Simulation summary

| Compound | Symmetry | System | Functional | Remark | Result |
|---|---|---|---|---|---|
| initially bare RuAl(110), after adsorbing 12.0 O per nm² | - | removal of one surface atom as AlO(g), 1.00 nm² cell | r²SCAN+rVV10 | not checked against measurements; a rebuilt layer, which a real surface needn't reach; an upper bound; r2SCAN+rVV10's magnetism here may be an artefact | removal energy at the easiest site found, with any ligands taken from the surface 7.16 eV |
| diamond-cubic Ge | Fd-3m, #227 | substitutional arsenic impurity next to interstitial hydrogen, at the experimental lattice parameters, charge state 0, C_3v symmetry | RPBE | the cell may be too small | defect bond length d_H-Ge from a single-k-point calculation in the 64-site supercell 1.625 angstrom |
| HfZrO4 | Pc, #7 | carbon at the oxygen position next to tantalum at the hafnium position, polar ortho. phase, Hf and Zr (001) planes stacked alternately, O site of coordination number 4, net charge -3, C1 defect symmetry | HSE06 at r²SCAN's lattice | - | d(C–Ta) at the defect 1.972 angstrom |
| single Rh adatom at a close-packed step of Pt(100) | - | - | RPBE | the same calculation in r2SCAN+rVV10 missed its lab check on metal adatoms; functionals disagree on its spin | adatom binding energy at the foot of the step, relative to the free atom (negative if bound) -4.398 eV |
| gas-phase reaction Hf(MeCp)2(CH3)2 + Si(OH)(CH3)(OSiH3)2 → Hf(OSi(CH3)(OSiH3)2)(MeCp)(CH3)2 + MeCpH | - | second reactant: a molecular model of a silanol beside a methyl; surface modeled: a low-k organosilicate; MeCpH: 1-methylcyclopentadiene | ωB97X-D3(BJ) | - | newly formed Hf–O bond distance in product 1 1.96 angstrom; Mayer bond order (MBO) of the newly formed Hf–O bond in the first product 0.92; charge on Hf in the first product from Hirshfeld population analysis 0.68 e; H–C internuclear separation for the new bond in the second-listed product 1.11 angstrom; H-C Mayer BO (bond formed, product 2) 0.92 |
| amorphous InGaZnO4 | - | reaction Zn-O + HBr → Zn-Br + H-O of one molecule with one Zn-O bond, at one 1.97 Å bond picked as typical, with the attacked Zn bonded to 4 O, and the leaving O to 1 Zn, 1 Ga and 2 In at angles of 104°, 106° and 112° to the bond, before the molecule comes | r²SCAN+rVV10 | a learned potential made the glass | Bader effective charge of the Zn being attacked 1.29 e; Bader charge on the leaving O atom -1.28 e |
| GaP | F-43m, #216 | He interstitial at the (111) CTB, rotation twin, q = 0 | PBEsol on rescaled r²SCAN geometries (VASP) | not checked against measurements | segregation energy for the most stable site in the planar fault, with negative values meaning binding -0.208 eV |
| gas-phase ion-pair formation e⁻ + GaMe(NHtBu) → Ga(NHtBu)⁺ + CH3⁻ + e⁻ | - | - | CCSD(T)//ωB97X-D3(BJ) | not checked against measurements | thermodynamic threshold energy at 0 K 8.83 eV |
| the gas-phase reaction Hf(MeCp)2(CH3)2 + SiH(NH2)3 → HfH(MeCp)(CH3)2 + Si(NH2)3(cyclo[C(CH3)CHCHCHCH]) | - | second reactant: a molecular model of a hydride on nitride; surface modeled: silicon nitride | PBE0-D3(BJ)//ωB97X-D3(BJ) | not checked against measurements | reaction enthalpy ΔHr (298 K) 186.6 kJ/mol |
| Ca/Zr co-doped SrTiO3 perovskite (4 Ca replacing Sr and 4 Zr replacing Ti per 8 f.u.) | - | stress-free P1 structure, one SQS configuration, axes of the pseudocubic cell with a ≤ b ≤ c | PBEsol on r²SCAN+rVV10 geometries | not checked against measurements | mean Born effective charge Z*aa of Sr 2.45 e; mean Born charge of strontium in the b direction 2.50 e; average c-axis Born charge of strontium 2.57 e; mean Born effective charge Z*aa of Ca 2.48 e; mean Born charge of calcium in the b direction 2.52 e; average c-axis Born charge of calcium 2.43 e |
| SiBr2I adsorbed on the (110) facet of tetragonal-phase MoSi2 terminated by molybdenum and silicon | - | - | RPBE//rev-vdW-DF2 | the same calculation in rev-vdW-DF2 missed its lab check | formation energy w.r.t. HBr(g) + SiH4(g) + HI(g) + H2(g) -3.20 eV |
| hydrogen loss from adsorbed CH3OH (CH3OH* → CH3O* + H*) on the Ir(211) slab carrying 1.6 preadsorbed C5H4Me groups per nm² | - | cell cross-section 1.82 nm^2 | rev-vdW-DF2 | this method missed its lab check on clean surfaces' barriers | reaction barrier measured from the adsorbed reactant 0.44 eV; reverse barrier referenced to the products adsorbed separately 1.20 eV |
| Nb(110) with a terrace F coverage of 0.8 nm⁻² | - | etch step *NbO + *F → NbOF(g) (the Nb is an adatom, and takes F from the terrace), 1.23 nm^2 surface supercell | RPBE//r²SCAN+rVV10 | not checked against measurements; a higher saddle may lie on the way; its electronic state is in doubt | forward activation energy 0.30 eV |
| polar orthorhombic (Pca21) Hf0.5Zr0.5O2 with Gd on 12.5% of the cation sites and compensating vacancies on 3.12% of the O sites | - | Hf14Zr14Gd4O62 SQS (one configuration), (111) film strained biaxially by +2%, collective polarization reversal, anions crossing the cation planes, Pbcm-mediated | HSE06 on r²SCAN+rVV10 geometries | the polar phase is strongly distorted; 4f levels left out | computed band-gap energy (at the transition state) 4.84 eV |
| a shorted capacitor of tetragonal (P4mm) PbTiO3 (001) between O-ended IrO2(110) electrodes | - | 11 cation planes thick, ending in TiO2, rutile IrO2 strained to fit the film, abrupt single-domain model | RPBE on r²SCAN+rVV10 geometries | the same calculation in r2SCAN+rVV10 missed its lab check; an electrode reconstructed; a band edge is near the Fermi level in r2SCAN+rVV10, so carriers may spill into the film; includes any change in the interface's bonding | n-type Schottky barrier for P away from the electrode relative to P toward it 0.48 eV |
| bare anatase TiO2(101) | - | I atom (bonded to Hf) of intact adsorbed HfI4, coverage 0.86 per nm² | r²SCAN+rVV10 | - | I-Hf bond distance 2.80 angstrom; height relative to the topmost heavy atom of the surface before adsorption 4.3 angstrom |
| interstitial H near the interface of Si3N4 with Al0.25Ga0.75N of either polarity | - | 2.0 Å into the amorphous Si3N4 from interface 2, the N face, (000-1), of Al0.25Ga0.75N against Si3N4, bonded to 1 N at charge +1, bonded to 1 N at charge -1 | TASK | one site in one model; includes a wider rearrangement of the stack; the defect moves or rebonds away from this site; the H stays a proton, with its electrons on the stack's own atoms; not converged with the cell's size; the same calculation in HSE06 missed its lab check | U_eff (q = 0) -2.63 eV |
| hydroxylated m-HfO2(-111) (2.3 terminal OH nm⁻², 2.3 bridging OH nm⁻²) | - | reaction O-H* + O-Si(SiCl3)Cl2* → (O)2Si(SiCl3)Cl* + HCl (later ligand exchange; following O-H* + Si2Cl6 → O-Si(SiCl3)Cl2* + HCl; the grafted Si is bonded to one OH of the surface; SiCl3 = trichlorosilyl), slab area 1.31 nm² per cell | rev-vdW-DF2//r²SCAN+rVV10 | r2SCAN+rVV10 missed its lab check on barriers; a surface group had already gained or lost an atom, unlike in the equation; the saddle covers only part of the step; the starting fragment isn't quite the equation's | reaction barrier 0.76 eV; overall barrier height including desorption, max(Ej − Ei) over all states i and later states j 1.16 eV |
| a single Co adatom on Co(0001) with Ga in a quarter of its top layer | - | - | transition-state theory on RPBE | not checked against measurements; the added element's arrangement is assumed | per-path rate constant for hopping in the lowest-barrier direction at 25 °C 25 s⁻¹; per-path rate constant for hopping in the lowest-barrier direction at 100 °C 4100 s⁻¹; per-path rate constant for hopping in the lowest-barrier direction at 250 °C 1.4e+06 s⁻¹; per-path rate constant for hopping in the lowest-barrier direction at 400 °C 3.5e+07 s⁻¹ |
| oxygen vacancy with incorporated sulfur near the interface between amorphous SiO2 and the amorphous InGaZnO4 beneath it | - | a-InGaZnO4 side of interface 1, d = 1.3 Å | r²SCAN | one site in one model; a metastable level in HSE06; the glass itself may hold the carrier; the passivant doesn't stay bonded at the defect; includes a wider rearrangement of the stack; an unsure charge correction; the same calculation in HSE06 missed its lab check | thermodynamic transition level ε(+5/+4) relative to the valence band maximum of amorphous InGaZnO4 0.89 eV |
| Al diffusion along the coincidence interface of Rh(111) with Si-terminated 3C-SiC(111) | - | coincidence-site match of 4:3 surface cells, θ = 30°, SiC strain 0.7%, 0.7% | RPBE | the same calculation in r2SCAN missed its lab check; an idealized interface | diffusion activation energy along [-101], including any defect formation 2.78 eV; diffusion activation energy along [1-21], including any defect formation 2.78 eV; change in diffusion activation energy from bulk to boundary (direction of lowest activation energy) -0.43 eV; effective boundary activation energy with segregation, Qgb + E_seg, minus the bulk activation energy (lowest-Q direction) -0.50 eV |
| dimerized Si(100)-(2×1) with one terminal Si-F bond per dimer atom | - | etch step (*Si)2(*SiF)SiF → the surface without it + SiF2(g) (SiF2 leaving, with its neighbour's F; doped with As; As in place of a subsurface Si, two bonds from the site), supercell cross-section 1.18 nm² | r²SCAN+rVV10 | this method missed its lab check on barriers; a state is metallic, and so sensitive to the k-mesh; for the first to leave a perfect terrace; for very heavy doping, and the dopant's effect is uncertain by about 0.1 eV; the saddle may be that of another motion | activation energy barrier 3.92 eV; reverse activation energy from an intermediate 1.01 eV; maximum energy increase from any state to any later state along the reaction path, counting desorption 4.32 eV |
| bare NiAl(110) | - | ordered monolayer of the phosphonic acid C10H6F17O3P (R-PO(OH)2 → RPO3H* + ½ H2, R = 1H,1H,2H,2H-perfluorodecyl), 2.89 molecules per nm², 1 per cell | r²SCAN+rVV10 on rev-vdW-DF2 geometries | this kind of calculation missed its lab check; such changes were mostly too negative | Φ_coated − Φ_uncoated -0.15 eV |
| bixbyite In2O3 | Ia-3, #206 | aluminum at the indium position next to molybdenum at the indium position, charge +2, spin 1/2, on the In site with 6 O at a mean 2.18 Å and the In site with 6 O at a mean 2.19 Å, about C1 symmetry, nucleus: Al with 5 O at 1.83 to 1.97 Å, part of the defect, 3.53 Å from the atom with the most spin | DD-PBE0 on HSE06 geometries | rough, as it's sensitive to the k-mesh; the isotropic part lacks core polarization | isotropic component of the aluminum-27 hyperfine interaction 3.92 MHz; ²⁷Al anisotropic hyperfine constant b (A∥ = a + 2b) 0.56 MHz |